Calculated properties

crystal & space group & method & free-carrier plasma energy [eV] \\
\hline
TiHO & Pmmn & r²SCAN, from the optical spectrum & 4.57 \\